Computed values

rhombohedral Al5AsIn2P6 in R3m / PET-OMAD-S (machine-learned potential) / shear modulus (VRH average) 36.37 GPa / VRH Young's modulus 93.91 GPa / elastic stiffness constant C11 130.4 GPa / elastic stiffness constant C12 51.64 GPa / elastic stiffness constant C13 41.85 GPa / elastic stiffness constant C33 143.3 GPa
tetragonal NbO4Rb3 in I-42m / SevenNet-l3i5+D3(BJ) (machine-learned potential) / mean atomic volume 24.3 Å³ per atom
beta-oxygen / vdW-DF-C09 / magnetic moment 1.00 Bohr magnetons per atom
trigonal BaK2MnO8V2 in P-3m1, -2% equibiaxial strain in (11-20) / HSE12 / max. atomic spin moment ms 4.559 Bohr magnetons